Simulation summary

When Mo$_2$N (R$\bar{3}$m, no. 166) is calculated with DFT (PBEsol), the electronic density of states near the Fermi level (within about 0.2 eV) is 0.577 states/eV per atom and the mean Fermi speed is 4.018 10⁵ m/s.
We ran DFT (PBE) on Ge5SiN8 (R-3m) (+1.5% biaxial strain in the (11-20) plane) and found that its out-of-plane strain normal to (11$\bar{2}$0) is -0.548 %.